[HSE06] Ga1 Pt1 Zr1 (P6_3/mmc), [11-20] axis strained uniaxially by +0.75% (remark: without LO-TO splitting): maximum zone-center phonon frequency (no LO-TO splitting) = 254 cm^-1
[HSE06] YScAu2Ge2 (P3m1): second-order elastic constant C44 = 62.14 GPa, ν_VRH = 0.274, longitudinal acoustic velocity (polycrystalline average) = 4.389 km s⁻¹, vt (polycrystal) = 2.448 km s⁻¹, Debye temperature (elastic) = 300.5 K
[GGA-PBEsol] Si1 Zn1 Zr1 (P-6m2): calculated band gap = 0.00 eV
[r²SCAN] WMoRu2 (P4/mmm): near-Fermi-level density of states (DOS, window half-width ≈ 0.2 eV) = 0.988 states/eV per atom, avg. Fermi velocity vF = 5.367 10⁵ m/s, Hill-averaged shear modulus GH = 121.1 GPa, Young's modulus (Voigt–Reuss–Hill average) = 321.7 GPa, second-order elastic constant C11 = 524.5 GPa, second-order elastic constant C12 = 140.9 GPa